Simulation summary

Formula; Case; Functional; Remark; Result
formation of [ReO2(C6H6O7)(OH)(H2O)] and H2O from [ReO3(OH)(H2O)] and C6H8O7 in aqueous solution; ligand, in any protonation state: citrate; ωB97M-V/C-PCM//B3LYP-D4 with no outer waters; not checked against measurements, and ωB97M-V/SMD's mean absolute error on binding constants is 9.3 log units; log K_eq at 25 °C -1.3
aqueous equilibrium [HfF3(OH)(H2O)2] + HF + H2O ⇌ [HfF4(H2O)4]; -; ωB97M-V/SMD//B3LYP-D4 with no outer waters; not checked against measurements, and ωB97M-V/SMD's mean absolute error on binding constants is 9.3 log units; "log K_eq at 25 °C 5.7; ΔG°_rxn(25 °C) -32.7 kJ mol⁻¹"
the aqueous equilibrium [Hf(OH)6]²⁻ + C6H6O3 ⇌ [Hf(C6H5O3)(OH)5]²⁻ + H2O; ligand, in any protonation state: maltolate; r2SCAN-D4/SMD//B3LYP-D4 with no outer waters; not checked against measurements, and ωB97M-V/SMD's mean absolute error on binding constants is 9.3 log units; log K_eq at 25 °C 4.7
the aqueous equilibrium [Zr(OH)4(H2O)2] + C4H4O4 ⇌ [Zr(C4H2O4)(OH)2(H2O)2] + 2 H2O; ligand, in any protonation state: maleate; PBE0-D3(BJ)/SMD//B3LYP-D4 with no outer waters; not checked against measurements, and ωB97M-V/SMD's mean absolute error on binding constants is 9.3 log units; log K_eq at 25 °C 9.5
the aqueous equilibrium [Sb(H2PO4)(OH)2(H2O)2] + H3PO4 ⇌ [Sb(H2PO4)2(OH)(H2O)] + 2 H2O; ligand, in any protonation state: phosphate; ωB97M-V/SMD//B3LYP-D4 with 12 explicit outer waters plus a DLPNO-CCSD(T) correction found without them; not checked against measurements, and ωB97M-V/SMD's mean absolute error on binding constants is 2.5 log units; log K_eq at 25 °C 3.0
uptake of one C4H6O5 by aqueous [MoO3(OH)]⁻ to form [MoO2(C4H4O5)(OH)(H2O)]⁻; ligand, in any protonation state: L-malate; ωB97M-V/SMD//B3LYP-D4 with 12 explicit outer waters; not checked against measurements, and ωB97M-V/SMD's mean absolute error on binding constants is 2.5 log units; "log K_eq at 25 °C 3.4; ΔG°_rxn(25 °C) -19.2 kJ mol⁻¹"
formation of [Pt(C2H3N3)(OH)4(H2O)] and H2O from [Pt(OH)4(H2O)2] and C2H3N3 in aqueous solution; ligand, in any protonation state: 1,2,4-triazole; ωB97M-V/SMD//B3LYP-D4 with no outer waters; not checked against measurements, and ωB97M-V/SMD's mean absolute error on binding constants is 9.3 log units; "log K_eq at 25 °C 7.5; ΔG°_rxn(25 °C) -42.7 kJ mol⁻¹"
solution-phase reaction C3H4O4 + [MoO3(C3H2O4)(H2O)]²⁻ → H2O + [MoO2(C3H2O4)(C3H3O4)(OH)]²⁻ (solvent: water); ligand, in any protonation state: malonate; PBE0-D3(BJ)/SMD//B3LYP-D4 with no outer waters; not checked against measurements, and ωB97M-V/SMD's mean absolute error on binding constants is 9.3 log units; log K_eq at 25 °C 6.2